Calculated properties

Ta2Se/H-terminated diamond(001) Schottky junction
functional: r2SCAN with HSE06 band edges
remark: this method failed its lab check
ΦBn: 4.89 eV
ΦBp: 0.40 eV

YRh/InGaAs2(001) Schottky junction
functional: r2SCAN with HSE06 band edges
remark: this method failed its lab check
ΦBn: -0.33 eV
ΦBp: 0.85 eV

Ta2Ni/6H-SiC(0001) Schottky junction
functional: r2SCAN with HSE06 band edges
remark: this method failed its lab check
ΦBn: 0.85 eV
ΦBp: 2.06 eV

Pnma Sr2Si(100) on 4H SiC(10-10)
functional: r2SCAN+rVV10
work per unit area to separate the interface into two free surfaces: 1.74 J m-2
shortest nearest-neighbor distance across the interface: 2.52 Å
interface dipole (ID): -2.97 eV

Zn0.8125Cd0.1875Te/ZnTe on ZnTe(001)
functional: HSE06 + SOC
conduction-band edge of the second layer above that of the first layer: 0.152 eV
valence-band edge of the first layer above that of the second layer: 0.043 eV
calculated band gap of the first layer: 1.794 eV
calculated band gap of the second layer: 1.989 eV

monolayer WS2 in contact with In(101)
functional: r2SCAN+rVV10 with HSE06 band edges
remark: this method failed a lab check: a barrier's change between two contacts, against spectra
ΦBn: 0.306 eV
ΦBp: 1.76 eV

2D heterostructure WSi2N4/GaTe
functional: r2SCAN+rVV10 with HSE06 band edges
remark: this method failed a lab check: barrier for holes
valence-band edge of the bottom layer above that of the top layer: 0.085 eV

La0.5Bi0.5Al0.5Lu0.5O3/KTaxNb1−xO3 (x = 0.75) interface, (001) orientation, at the in-plane lattice constant of SrTiO3
functional: a dielectric-dependent hybrid + SOC
valence-band edge of the first layer above that of the second layer: 1.185 eV
calculated band gap of the first layer: 3.650 eV
calculated band gap of the second layer: 3.551 eV

VPd3 on diamond(001)
functional: r2SCAN
energy per unit interface area: 4.09 J m-2

amorphous La0.6Si0.4O1.7 in contact with GaN
functional: dielectric-dependent PBE0
remark: a learned potential made the glass
calculated Eg (insulator): 6.510 eV

amorphous TiO2 in contact with SiGe3
functional: r2SCAN with hybrid band edges
remark: a learned potential made the glass; this method failed its lab check
conduction-band offset ΔEc (insulator relative to the semiconductor): 0.695 eV
valence-band offset ΔEv (barrier for holes): 3.148 eV

ZrCu5/α-Ga2O3(0001) Schottky junction
functional: r2SCAN with HSE06 band edges
remark: this method failed its lab check
ΦBn: 0.32 eV
ΦBp: 4.31 eV

orthorhombic LaLuO3(100)/orthorhombic Sb2Se3(100) interface
functional: r2SCAN+rVV10
work per unit area to separate the interface into two free surfaces: 0.54 J m-2
shortest nearest-neighbor distance across the interface: 2.92 Å
interface dipole (ID): -0.27 eV

cubic LaPt2(100) contact to orthorhombic GeS(001)
functional: r2SCAN+rVV10 with HSE06 band edges
remark: this method failed a lab check: a barrier's change between two metals on one substrate
ΦBn: 0.99 eV
ΦBp: 0.70 eV

ErSi/AlN(10-10) Schottky junction
functional: r2SCAN
energy per unit interface area: 1.28 J m-2

Pnma YF3(101) on I41/a SrZnF4(112)
functional: r2SCAN+rVV10
work per unit area to separate the interface into two free surfaces: 0.99 J m-2
shortest nearest-neighbor distance across the interface: 2.09 Å
interface dipole (ID): 0.65 eV

orthorhombic P2O5(100)/orthorhombic GeAsSe(001) stack
functional: r2SCAN+rVV10 with HSE06 band edges
valence-band edge of the film above that of the substrate: -4.73 eV
conduction-band edge of the film above that of the substrate: 0.60 eV

Au(111) on WO3(010) (monoclinic tungsten trioxide structure)
functional: r2SCAN+rVV10 with HSE06 band edges
ΦBn: 0.28 eV

Cr3Si/InAlP2(001) Schottky junction
functional: r2SCAN with HSE06 band edges
remark: this method failed a lab check: a barrier's change between two contacts on one III–V crystal; this method failed a lab check: a barrier's change between two nitrides or other such compounds on Si or Ge
ΦBn: 1.06 eV
ΦBp: 1.17 eV

amorphous ZrO2–largely disordered LaMo interface, with 2 O/nm² at the interface
functional: r2SCAN
remark: a learned potential made the glass; this method failed its lab check
effective metal work function: 3.320 eV

monoclinic SrSiO3(10-1)/trigonal CaMg2N2(10-11) stack
functional: r2SCAN+rVV10 with HSE06 band edges
valence-band edge of the film above that of the substrate: -4.14 eV
conduction-band edge of the film above that of the substrate: -0.99 eV

tetragonal InGaAs2(001) [zincblende (100)]/cubic CdSe(100) stack, fit 4
functional: r2SCAN+rVV10 with HSE06 band edges
remark: not checked against measurements
valence-band edge of the film above that of the substrate: 0.63 eV
conduction-band edge of the film above that of the substrate: -0.20 eV

tetragonal PrOI(001)/cubic Cu3TaSe4(100) stack
functional: r2SCAN+rVV10 with HSE06 band edges
remark: 4f levels left out
valence-band edge of the film above that of the substrate: -1.73 eV
conduction-band edge of the film above that of the substrate: 0.20 eV

P21/m HfSe3(001) on Pnma BaCO3(101)
functional: r2SCAN+rVV10 with HSE06 band edges
valence-band edge of the film above that of the substrate: 0.97 eV
conduction-band edge of the film above that of the substrate: -4.47 eV